Compound; Case; Theory; Remark; Result
gaseous InCl2(PH3); name: dichloro(phosphine)indium; binary-encounter-Bethe (BEB) theory on G0W0 levels//ωB97X-D3(BJ); not checked against measurements; "electron-impact ionization rate coefficient (Maxwellian electrons, kT = 2 eV) 6.2e-16 m³/s; electron-impact ionization rate coefficient (Maxwellian electrons, kT = 3 eV) 4.6e-15 m³/s; electron-impact ionization rate coefficient (Maxwellian electrons, kT = 5 eV) 2.7e-14 m³/s; electron-impact ionization rate coefficient (Maxwellian electrons, kT = 10 eV) 1.3e-13 m³/s"
gaseous RhCl(PF3); name: chloro(trifluorophosphine)rhodium; binary-encounter-Bethe (BEB) theory on G0W0 levels//ωB97X-D3(BJ); "not checked against measurements; a ground state's spin is unsure"; "electron-impact ionization rate coefficient (Maxwellian electrons, kT = 2 eV) 4e-16 m³/s; electron-impact ionization rate coefficient (Maxwellian electrons, kT = 3 eV) 3.1e-15 m³/s; electron-impact ionization rate coefficient (Maxwellian electrons, kT = 5 eV) 2e-14 m³/s; electron-impact ionization rate coefficient (Maxwellian electrons, kT = 10 eV) 1e-13 m³/s"
gaseous RuH(iPr-amd)(CO)2; name: dicarbonyl(N,N'-diisopropylacetamidinato)hydridoruthenium; binary-encounter-Bethe (BEB) theory on Hartree-Fock orbitals with an ωB97M-V threshold; not checked against measurements; "electron-impact ionization rate coefficient (Maxwellian electrons, kT = 2 eV) 9e-16 m³/s; electron-impact ionization rate coefficient (Maxwellian electrons, kT = 3 eV) 6.2e-15 m³/s; electron-impact ionization rate coefficient (Maxwellian electrons, kT = 5 eV) 3.9e-14 m³/s; electron-impact ionization rate coefficient (Maxwellian electrons, kT = 10 eV) 2.1e-13 m³/s"
gaseous AsI2; name: arsenic diiodide; binary-encounter-Bethe (BEB) theory on G0W0 levels//ωB97X-D3(BJ); not checked against measurements; "electron-impact ionization rate coefficient (Maxwellian electrons, kT = 2 eV) 1e-15 m³/s; electron-impact ionization rate coefficient (Maxwellian electrons, kT = 3 eV) 6.8e-15 m³/s; electron-impact ionization rate coefficient (Maxwellian electrons, kT = 5 eV) 3.6e-14 m³/s; electron-impact ionization rate coefficient (Maxwellian electrons, kT = 10 eV) 1.5e-13 m³/s"
gaseous OsBr3; name: osmium tribromide; binary-encounter-Bethe (BEB) theory on G0W0 levels//ωB97X-D3(BJ); not checked against measurements; "electron-impact ionization rate coefficient (Maxwellian electrons, kT = 2 eV) 7.2e-16 m³/s; electron-impact ionization rate coefficient (Maxwellian electrons, kT = 3 eV) 5.5e-15 m³/s; electron-impact ionization rate coefficient (Maxwellian electrons, kT = 5 eV) 3.3e-14 m³/s; electron-impact ionization rate coefficient (Maxwellian electrons, kT = 10 eV) 1.5e-13 m³/s"
gaseous SnCl2(NH2); name: amidodichlorotin; binary-encounter-Bethe (BEB) theory on G0W0 levels//ωB97X-D3(BJ); not checked against measurements; "electron-impact ionization rate coefficient (Maxwellian electrons, kT = 2 eV) 3.8e-16 m³/s; electron-impact ionization rate coefficient (Maxwellian electrons, kT = 3 eV) 3.2e-15 m³/s; electron-impact ionization rate coefficient (Maxwellian electrons, kT = 5 eV) 2.1e-14 m³/s; electron-impact ionization rate coefficient (Maxwellian electrons, kT = 10 eV) 1e-13 m³/s"
gaseous SnMe(SiH3); name: methyl(silyl)tin; binary-encounter-Bethe (BEB) theory on G0W0 levels//ωB97X-D3(BJ); not checked against measurements; "electron-impact ionization rate coefficient (Maxwellian electrons, kT = 2 eV) 9.7e-16 m³/s; electron-impact ionization rate coefficient (Maxwellian electrons, kT = 3 eV) 5.8e-15 m³/s; electron-impact ionization rate coefficient (Maxwellian electrons, kT = 5 eV) 2.9e-14 m³/s; electron-impact ionization rate coefficient (Maxwellian electrons, kT = 10 eV) 1.2e-13 m³/s"
gaseous Mg(iPr-amd); name: (N,N'-diisopropylacetamidinato)magnesium; binary-encounter-Bethe (BEB) theory on G0W0 levels//ωB97X-D3(BJ); not checked against measurements; "electron-impact ionization rate coefficient (Maxwellian electrons, kT = 2 eV) 2.4e-15 m³/s; electron-impact ionization rate coefficient (Maxwellian electrons, kT = 3 eV) 1.2e-14 m³/s; electron-impact ionization rate coefficient (Maxwellian electrons, kT = 5 eV) 5.5e-14 m³/s; electron-impact ionization rate coefficient (Maxwellian electrons, kT = 10 eV) 2.4e-13 m³/s"
gaseous BMeI2; name: diiodo(methyl)borane; binary-encounter-Bethe (BEB) theory on G0W0 levels//ωB97X-D3(BJ); not checked against measurements; "electron-impact ionization rate coefficient (Maxwellian electrons, kT = 2 eV) 7.5e-16 m³/s; electron-impact ionization rate coefficient (Maxwellian electrons, kT = 3 eV) 5.5e-15 m³/s; electron-impact ionization rate coefficient (Maxwellian electrons, kT = 5 eV) 3.1e-14 m³/s; electron-impact ionization rate coefficient (Maxwellian electrons, kT = 10 eV) 1.4e-13 m³/s"
gaseous SiH2(OMe)2; name: dimethoxysilane; binary-encounter-Bethe (BEB) theory on G0W0 levels//ωB97X-D3(BJ); not checked against measurements; "electron-impact ionization rate coefficient (Maxwellian electrons, kT = 2 eV) 1.7e-16 m³/s; electron-impact ionization rate coefficient (Maxwellian electrons, kT = 3 eV) 1.7e-15 m³/s; electron-impact ionization rate coefficient (Maxwellian electrons, kT = 5 eV) 1.3e-14 m³/s; electron-impact ionization rate coefficient (Maxwellian electrons, kT = 10 eV) 7.9e-14 m³/s"
gaseous SnS; name: tin monosulfide; binary-encounter-Bethe (BEB) theory on G0W0 levels//ωB97X-D3(BJ); not checked against measurements; "electron-impact ionization rate coefficient (Maxwellian electrons, kT = 2 eV) 6.9e-16 m³/s; electron-impact ionization rate coefficient (Maxwellian electrons, kT = 3 eV) 4.5e-15 m³/s; electron-impact ionization rate coefficient (Maxwellian electrons, kT = 5 eV) 2.3e-14 m³/s; electron-impact ionization rate coefficient (Maxwellian electrons, kT = 10 eV) 9e-14 m³/s"
gaseous AsH2(NH2); name: aminoarsine; binary-encounter-Bethe (BEB) theory on Hartree-Fock orbitals with an ωB97M-V threshold; not checked against measurements; electron-impact ionization rate coefficient (Maxwellian electrons, kT = 2 eV) 2.9e-16 m³/s
gaseous C2F5I; name: pentafluoroiodoethane; binary-encounter-Bethe (BEB) theory on G0W0 levels//ωB97X-D3(BJ); not checked against measurements; "electron-impact ionization rate coefficient (Maxwellian electrons, kT = 2 eV) 2.1e-16 m³/s; electron-impact ionization rate coefficient (Maxwellian electrons, kT = 3 eV) 1.9e-15 m³/s; electron-impact ionization rate coefficient (Maxwellian electrons, kT = 5 eV) 1.3e-14 m³/s; electron-impact ionization rate coefficient (Maxwellian electrons, kT = 10 eV) 7.4e-14 m³/s"
gaseous NbHEt4; name: tetraethylhydridoniobium; binary-encounter-Bethe (BEB) theory on G0W0 levels//ωB97X-D3(BJ); not checked against measurements; "electron-impact ionization rate coefficient (Maxwellian electrons, kT = 2 eV) 1.3e-15 m³/s; electron-impact ionization rate coefficient (Maxwellian electrons, kT = 3 eV) 8.9e-15 m³/s; electron-impact ionization rate coefficient (Maxwellian electrons, kT = 5 eV) 5.2e-14 m³/s; electron-impact ionization rate coefficient (Maxwellian electrons, kT = 10 eV) 2.5e-13 m³/s"
gaseous Co(NMe2)2; name: bis(dimethylamido)cobalt; binary-encounter-Bethe (BEB) theory on G0W0 levels//ωB97X-D3(BJ); not checked against measurements; "electron-impact ionization rate coefficient (Maxwellian electrons, kT = 2 eV) 1e-15 m³/s; electron-impact ionization rate coefficient (Maxwellian electrons, kT = 3 eV) 6.2e-15 m³/s; electron-impact ionization rate coefficient (Maxwellian electrons, kT = 5 eV) 3.3e-14 m³/s; electron-impact ionization rate coefficient (Maxwellian electrons, kT = 10 eV) 1.6e-13 m³/s"
gaseous C2HF5; name: pentafluoroethane; binary-encounter-Bethe (BEB) theory on G0W0 levels//ωB97X-D3(BJ); not checked against measurements; "electron-impact ionization rate coefficient (Maxwellian electrons, kT = 2 eV) 1.6e-17 m³/s; electron-impact ionization rate coefficient (Maxwellian electrons, kT = 3 eV) 2.9e-16 m³/s; electron-impact ionization rate coefficient (Maxwellian electrons, kT = 5 eV) 3.8e-15 m³/s; electron-impact ionization rate coefficient (Maxwellian electrons, kT = 10 eV) 3.3e-14 m³/s"
gaseous AlMe(NH2)2; name: diamido(methyl)aluminium; binary-encounter-Bethe (BEB) theory on G0W0 levels//ωB97X-D3(BJ); not checked against measurements; "electron-impact ionization rate coefficient (Maxwellian electrons, kT = 2 eV) 3.6e-16 m³/s; electron-impact ionization rate coefficient (Maxwellian electrons, kT = 3 eV) 2.8e-15 m³/s; electron-impact ionization rate coefficient (Maxwellian electrons, kT = 5 eV) 1.7e-14 m³/s; electron-impact ionization rate coefficient (Maxwellian electrons, kT = 10 eV) 8.7e-14 m³/s"
gaseous AsMe2(NEtMe); name: (ethylmethylamino)dimethylarsine; binary-encounter-Bethe (BEB) theory on Hartree-Fock orbitals with an ωB97M-V threshold; not checked against measurements; "electron-impact ionization rate coefficient (Maxwellian electrons, kT = 2 eV) 7.9e-16 m³/s; electron-impact ionization rate coefficient (Maxwellian electrons, kT = 3 eV) 5.1e-15 m³/s; electron-impact ionization rate coefficient (Maxwellian electrons, kT = 5 eV) 2.9e-14 m³/s; electron-impact ionization rate coefficient (Maxwellian electrons, kT = 10 eV) 1.4e-13 m³/s"
gaseous Cr(C2Me2)(CO)4; name: (2-butyne)tetracarbonylchromium; binary-encounter-Bethe (BEB) theory on Hartree-Fock orbitals with an ωB97M-V threshold; not checked against measurements; "electron-impact ionization rate coefficient (Maxwellian electrons, kT = 2 eV) 6e-16 m³/s; electron-impact ionization rate coefficient (Maxwellian electrons, kT = 3 eV) 3.9e-15 m³/s; electron-impact ionization rate coefficient (Maxwellian electrons, kT = 5 eV) 2.4e-14 m³/s; electron-impact ionization rate coefficient (Maxwellian electrons, kT = 10 eV) 1.3e-13 m³/s"
gaseous NiHCl; name: chlorohydridonickel; binary-encounter-Bethe (BEB) theory on G0W0 levels//ωB97X-D3(BJ); not checked against measurements; "electron-impact ionization rate coefficient (Maxwellian electrons, kT = 2 eV) 1.5e-16 m³/s; electron-impact ionization rate coefficient (Maxwellian electrons, kT = 3 eV) 1.4e-15 m³/s; electron-impact ionization rate coefficient (Maxwellian electrons, kT = 5 eV) 9.4e-15 m³/s; electron-impact ionization rate coefficient (Maxwellian electrons, kT = 10 eV) 4.9e-14 m³/s"
gaseous Ni(CO)2; name: dicarbonylnickel; binary-encounter-Bethe (BEB) theory on G0W0 levels//ωB97X-D3(BJ); not checked against measurements; "electron-impact ionization rate coefficient (Maxwellian electrons, kT = 2 eV) 5.5e-16 m³/s; electron-impact ionization rate coefficient (Maxwellian electrons, kT = 3 eV) 3e-15 m³/s; electron-impact ionization rate coefficient (Maxwellian electrons, kT = 5 eV) 1.5e-14 m³/s; electron-impact ionization rate coefficient (Maxwellian electrons, kT = 10 eV) 6.8e-14 m³/s"
gaseous GaMe2(tBu); name: (tert-butyl)dimethylgallium; binary-encounter-Bethe (BEB) theory on G0W0 levels//ωB97X-D3(BJ); not checked against measurements; "electron-impact ionization rate coefficient (Maxwellian electrons, kT = 2 eV) 5.6e-16 m³/s; electron-impact ionization rate coefficient (Maxwellian electrons, kT = 3 eV) 4.5e-15 m³/s; electron-impact ionization rate coefficient (Maxwellian electrons, kT = 5 eV) 2.9e-14 m³/s; electron-impact ionization rate coefficient (Maxwellian electrons, kT = 10 eV) 1.5e-13 m³/s"
gaseous Pt(acac)2; name: bis(acetylacetonato)platinum; binary-encounter-Bethe (BEB) theory on G0W0 levels//ωB97X-D3(BJ); not checked against measurements; "electron-impact ionization rate coefficient (Maxwellian electrons, kT = 2 eV) 1.6e-15 m³/s; electron-impact ionization rate coefficient (Maxwellian electrons, kT = 3 eV) 1.1e-14 m³/s; electron-impact ionization rate coefficient (Maxwellian electrons, kT = 5 eV) 5.9e-14 m³/s; electron-impact ionization rate coefficient (Maxwellian electrons, kT = 10 eV) 2.8e-13 m³/s"
gaseous ZrI2; name: zirconium diiodide; binary-encounter-Bethe (BEB) theory on G0W0 levels//ωB97X-D3(BJ); not checked against measurements; "electron-impact ionization rate coefficient (Maxwellian electrons, kT = 2 eV) 1.4e-15 m³/s; electron-impact ionization rate coefficient (Maxwellian electrons, kT = 3 eV) 8.7e-15 m³/s; electron-impact ionization rate coefficient (Maxwellian electrons, kT = 5 eV) 4.3e-14 m³/s; electron-impact ionization rate coefficient (Maxwellian electrons, kT = 10 eV) 1.7e-13 m³/s"